Calculated properties

According to RPBE ΔSCF on r2SCAN+rVV10 geometries, a surface Cu atom (bonded to 8 Cu, and to Cl of the adsorbate; level with the adsorbate-free surface's top heavy atom; one of 6 alike) beside the adsorbed product of the step WCl5 → WCl4* + Cl* on bare (100)-oriented copper surface (coverage 0.99 × 10¹⁴ cm⁻²) (remark: its lab check passed, but had no case like this; may be in another magnetic state; the product may have lower forms) has a Cu 2p3/2 core-level binding energy (CLBE, Fermi-level reference, aligned to one measured peak) of 932.35 eV and a binding energy offset of the copper 2p3/2 photoemission peak from the substrate's own peak of -0.46 eV.